Calculated properties

compound	space group	case	method	remark	result
hafnium silicate (HfSiO₄)	I4₁/amd	defect pair of an O-site vacancy and an interstitial H atom (V(O)–Hᵢ), charge 0, spin 1/2, about Cs symmetry, nucleus: Hf with 7 O at 2.12 to 2.25 Å, with the most spin	HSE06	this charge is never the stable one	net spin on the atom (in its Voronoi cell) 0.305 electrons; net s spin on the atom (in its PAW sphere) 0.004 electrons; net p spin on the atom (in its PAW sphere) 0.006 electrons; net d spin on the atom (in its PAW sphere) 0.266 electrons
silicon (Si)	-	defect pair of a substitutional As dopant and a substitutional Zn dopant (AsSi–ZnSi), charge 0, spin 1/2, about Cs symmetry, nucleus: Si with 4 Si at 2.35 to 2.36 Å, 3.81 Å from the atom with the most spin, mean of 2 alike, the higher in isotropic coupling's size of 2 such	r²SCAN on HSE06 geometries	-	net spin on the atom (in its Voronoi cell) 0.017 electrons
indium phosphide (InP)	-	In-site vacancy (VIn), charge 0, spin 1/2, about Cs symmetry, nucleus: In with 3 P at 2.59 to 2.60 Å, with the most spin	HSE06	a lower, rearranged state exists; the state is in doubt	net spin on the atom (in its Voronoi cell) 0.370 electrons; net s spin on the atom (in its PAW sphere) 0.145 electrons; net p spin on the atom (in its PAW sphere) 0.157 electrons; net d spin on the atom (in its PAW sphere) -0.002 electrons
alpha-quartz silica	P3₂21	substitutional C impurity at the O site (CO), charge 0, spin 1, about C1 symmetry, nucleus: Si with 3 O at 1.61 to 1.62 Å and 1 C at 1.79 Å, 1.79 Å from the atom with the most spin, the lower in isotropic coupling's size of 2 such	DD-PBE0 on HSE06 geometries	-	net spin on the atom (in its Voronoi cell) 0.042 electrons
4H-silicon carbide	-	defect pair of a substitutional B impurity at the C site and a native C interstitial (B(C)–Cᵢ), 4H polytype, charge 0, spin 1/2, on the quasi-cubic site of C, about Cs symmetry, nucleus: Si with 3 C at 1.86 to 1.87 Å and 1 B at 1.87 Å, 2.88 Å from the atom with the most spin	HSE06	this charge is never the stable one	net spin on the atom (in its Voronoi cell) 0.063 electrons; net s spin on the atom (in its PAW sphere) 0.014 electrons; net p spin on the atom (in its PAW sphere) 0.038 electrons; net d spin on the atom (in its PAW sphere) 0.004 electrons
β-silicon nitride	-	substitutional Y impurity at the Si site (YSi), charge +1, spin 1, about Cs symmetry, nucleus: Si with 4 N at 1.70 to 1.78 Å, 1.78 Å from the atom with the most spin	r²SCAN on HSE06 geometries	-	net spin on the atom (in its Voronoi cell) -0.006 electrons
monoclinic zirconia	P2₁/c	defect pair of an interstitial H atom and an interstitial H atom (Hᵢ–Hᵢ), charge -1, spin 1/2, about C1 symmetry, nucleus: Zr with 7 O at 2.08 to 2.26 Å, 3.24 Å from the atom with the most spin	r²SCAN on HSE06 geometries	this charge is never the stable one	net spin on the atom (in its Voronoi cell) 0.132 electrons
HZO (HfZrO₄)	Pc	substitutional Ti impurity at the Hf site (TiHf), polar orthorhombic phase, Hf and Zr in alternate (001) planes, charge +1, spin 1/2, about C1 symmetry, nucleus: Ti with 7 O at 1.89 to 2.30 Å, part of the defect, 2.14 Å from the atom with the most spin	PBEsol on HSE06 geometries	a lower, rearranged state exists	net spin on the atom (in its Voronoi cell) -0.023 electrons
monoclinic hafnium oxide	-	defect pair of a substitutional F impurity at the O site and a substitutional N impurity at the O site (FO–NO), charge +1, spin 1/2, on the O site with 3 Hf at a mean 2.08 Å and the O site with 3 Hf at a mean 2.08 Å, about C1 symmetry, nucleus: F with 3 Hf at 2.17 to 2.28 Å and 1 O at 2.48 Å, part of the defect, 2.76 Å from the atom with the most spin	HSE06	this charge is never the stable one	net spin on the atom (in its Voronoi cell) 0.007 electrons; net p spin on the atom (in its PAW sphere) 0.004 electrons
disilicon dinitride oxide (Si₂N₂O)	Cmc2₁	oxygen–silicon divacancy (VO–VSi), charge 0, spin 1, about C1 symmetry, nucleus: Si with 1 O at 1.63 Å and 3 N at 1.69 to 1.74 Å, 1.69 Å from the atom with the most spin, the higher in isotropic coupling's size of 2 such	r²SCAN on HSE06 geometries	the ground state is unsure	net spin on the atom (in its Voronoi cell) 0.004 electrons
zinc-blende GeSi	F4̄3m	Ge-site vacancy (VGe), an ordered alloy, charge -2, spin 1, about D2d symmetry, nucleus: Ge with 4 Si at 2.40 to 2.43 Å, 2.43 Å from the atom with the most spin, mean of 8 alike	HSE06	a lower, rearranged state exists; the state is in doubt	net spin on the atom (in its Voronoi cell) 0.022 electrons; net s spin on the atom (in its PAW sphere) 0.001 electrons; net p spin on the atom (in its PAW sphere) 0.008 electrons; net d spin on the atom (in its PAW sphere) 0.002 electrons
diamond-cubic Ge	Fd-3m	vacancy of Ge next to interstitial F, at the measured lattice, charge -2, spin 1/2, about C1 symmetry, nucleus: F with 1 Ge at 1.80 Å, part of the defect, 2.6 Å from the atom with the most spin	HSE06	probably depends on the cell's size; sensitive to the k-mesh	net spin on the atom (in its Voronoi cell) 0.024 electrons; net p spin on the atom (in its PAW sphere) 0.010 electrons